Calculated properties

| formula | case | method | remark | φBn at the interface where P points from the electrode into the film [eV] | electron Schottky barrier height with polarization pointing toward the interface [eV] | p-type SBH (polarization away from the interface) [eV] | hole Schottky barrier height with polarization pointing toward the interface [eV] |
|---|---|---|---|---|---|---|---|
| shorted FeCAP made of (111)-oriented Pca21 ZrO2 and Ru(0001) electrodes | 6 cation planes thick, hcp Ru strained to fit the film, abrupt single-domain model, polarization counted from cubic fluorite, with 1/2 O removed for each outermost cation at its top interface, polarized toward the top interface | r²SCAN+rVV10 | the same calculation in HSE06 missed its lab check | 1.56 | 1.42 | 2.83 | 2.96 |
| a shorted capacitor of polar (Pca21) Hf0.5Zr0.5O2 (111) between Pt(111) electrodes | 6 cation planes thick, ordered alloy, fcc Pt strained to fit the film, abrupt single-domain model, polarization counted from cubic fluorite, with 1/2 O added and 1/2 H added for each outermost cation at its top interface, polarized toward the top interface | RPBE on r²SCAN+rVV10 geometries | the same calculation in HSE06 missed its lab check; an electrode reconstructed | 2.26 | 2.49 | 1.88 | 1.64 |
| ferroelectric Pca2_1 Hf0.5Zr0.5O2(001) film sandwiched between Ti-terminated TiN(111) electrodes under short-circuit conditions | 8 cation planes thick, ordered alloy, rock-salt TiN strained to fit the film, abrupt single-domain model, polarization counted from cubic fluorite, with Hf in place of all the outermost cations at its top interface, polarized away from the top interface | PBEsol with a finer k-mesh on r²SCAN+rVV10 geometries | the same calculation in HSE06 missed its lab check; the film became distorted at an interface | 0.69 | 0.33 | 3.33 | 3.69 |
| a shorted capacitor of polar (Pca21) Hf0.5Zr0.5O2 (001) between Mo(110) electrodes | 8 cation planes thick, ordered alloy, bcc Mo strained to fit the film, abrupt single-domain model, polarization counted from cubic fluorite, with V in place of all the outermost cations and 1/2 O added for each outermost cation at its top interface, polarized away from the top interface | PBEsol with a finer k-mesh on r²SCAN+rVV10 geometries | the same calculation in HSE06 missed its lab check; sensitive to spin | 1.89 | 1.23 | 2.17 | 2.83 |